First-principles data

Q: What does HSE06 ΔSCF on r²SCAN+rVV10 geometries give for a Si atom (bonded to 4 Cl, and to 2 O of the surface) of intact adsorbed SiCl4 on amorphous HfO2 with 6.7 OH groups/nm² (at a coverage of 0.84/nm²) (remark: not checked against measurements; one small patch, and a learned potential made the glass; at best metastable, as a reacted form is lower)?
A: The Si 2p3/2 CLS relative to Si coordinated to 4 Cl in an isolated SiCl4 molecule is -2.45 eV.

Q: What does HSE06 ΔSCF on r²SCAN+rVV10 geometries give for a Si atom (in Cl5Si2; bonded to 2 Cl and Si, and to Si of the surface) of the adsorbed product of the step Si-H* + Si2Cl6 → Si-Si(SiCl3)Cl2* + HCl (SiCl3 = trichlorosilyl) on Si(100)-(2×1), with one H on each dimer atom (coverage 0.85 per nm²) (remark: not checked against measurements; the product may have lower forms)?
A: The Si 2p3/2 XPS chemical shift referenced to the Si atom bonded to Si and 3 Cl in the free Si2Cl6 molecule is -2.90 eV.